DFT results

- (C6H8N2)(C6Br2F4) (P-1): r²SCAN+rVV10 compression modulus 14 GPa